Simulation summary

- gas-phase reaction BMe2(NH2) → BMe(NH2) + Me: a collision-limit estimate on r2SCAN-D4//PBE0-D3(BJ) (remark: not checked against measurements) common logarithm of an upper bound on the high-pressure-limit rate constant in s⁻¹ at 200 °C -25.4, common logarithm of an upper bound on the high-pressure-limit rate constant in s⁻¹ at 300 °C -17.6, common logarithm of an upper bound on the high-pressure-limit rate constant in s⁻¹ at 400 °C -12.2
- clean Mo(110), reaction Hthd → thd* + H* (by O-H scission; Hthd = 2,2,6,6-tetramethyl-3,5-heptanedione (enol)), surface cell area 1.54 nm²: rev-vdW-DF2//r2SCAN+rVV10 (remark: r2SCAN+rVV10 missed its lab check on barriers) energy barrier with respect to the adsorbed state 0.54 eV, transition-state level, with the zero of energy at the separated reactants -2.15 eV